Calculations on the etch step (*NH)SiF(CH3)2 + H2O(g) → *NH2 + SiF(CH3)2(OH)(g) (H2O breaking the last Si-N back bond) on α-cristobalite SiO2(101) with 4.9 single silanols per nm² (1.63 nm² cell) with r2SCAN+rVV10 yield a highest occupied level of the slab (before the step, relative to vacuum) of -7.14 eV, a lowest unoccupied level of the slab (before the step, relative to vacuum) of -1.13 eV, a highest occupied level of the slab (after the step, with any gaseous product gone, relative to vacuum) of -7.45 eV and a lowest unoccupied level of the slab (after the step, with any gaseous product gone, relative to vacuum) of -1.42 eV.